r2SCAN run on m-ZrO2, defect pair of O-site C and O-site C (C_O–C_O), charge +2, at a 3-fold site of O, C1 symmetry, local vibrational mode: the only one, mainly a stretch of C-C (remark: its lab check passed, but had no case like this; the structure may be metastable in r2SCAN) finished: isotope shift of the harmonic wavenumber (¹³C in place of ¹²C at both of the defect's C) = -75.3 cm-1
r2SCAN run on a Si dangling bond (backed by three C) near the interface of Al2O3 on 4H-SiC(0001), 0.9 Å into the 4H-SiC from interface 1, the Si face, (0001), of 4H-SiC against Al2O3, total charge 0, reaction: Si• + H2 → Si-H + H (remark: one path at one site in one model; the end was held apart, and is no minimum; a doubtful saddle; no saddle lies above both ends; the H2 is bound to the site; only H's modes are counted; the same calculation in HSE06 missed its lab check) finished: zero-point correction to the forward barrier (with hydrogen) = -0.090 eV, zero-point correction to the forward barrier (with deuterium) = -0.064 eV, zero-point correction to the reverse barrier (with hydrogen) = 0.000 eV, zero-point correction to the reverse barrier (with deuterium) = 0.000 eV, zero-point correction to the reaction energy (with hydrogen) = -0.090 eV, zero-point correction to the reaction energy (with deuterium) = -0.064 eV